Q: What does GGA-PBE give for tetragonal CeOsSi (No. 109)?
A: The calculated bandgap is 0.00 eV.

Task: estimate the HSE result for orthorhombic Ga2InN3 (No. 36).
Answer: net magnetic moment μ 0.00 μ_B/atom

Q: What does HSE give for cubic CuF6GaRb2 (No. 225)?
A: The ΔH_f is -2.56 eV/atom.

Q: What does r2SCAN, of the electrons alone give for marcasite-type FeSe2?
A: The refractive index is 4.253 and the optical birefringence is 0.557.